Computed values

Crystal  Space group  Theory  Remark  Result
NbCo₃Al₂  P4/mmm  r²SCAN  metallic, and in good metals electrons carry most of the heat  bulk over shear modulus 1.50; longitudinal sound speed 6.51 km/s; transverse sound speed 3.86 km/s; mean sound speed 4.28 km/s; Debye temperature 549 K; minimum lattice thermal conductivity 1.5 W/(m K)
MgZnGa  Amm2  r²SCAN  -  interband ε2 (3 eV) 15; interband ε2 (5 eV) 2.9
RbMgMnTe3  P21/m  r2SCAN+rVV10  -  sizes of spin moments (with spin-orbit coupling, Mn) 4.07 μB
LiAlP₂S₆  C2/c  r2SCAN+rVV10 shifted to the HSE06 gap  -  onset of direct absorption at 1 per μm 4.00 eV; theoretical onset above band gap 0.31 eV; onset of direct absorption at 10 per μm 4.38 eV; direct absorption at 589 nm 0.00 per μm; efficiency of an ideal solar cell 0.5 μm thick by direct absorption 0.0 %